Computed values

Calculations on Al at the Σ5 (210)[001] symmetric tilt grain boundary in fcc Ir (one solute atom per 0.83 nm²) with r²SCAN (remark: not checked against measurements; the fracture surfaces are metastable) yield a ΔE_seg,FS from substitutional bulk Ir, minimum-energy site on either fracture surface, negative if bound of -0.98 eV.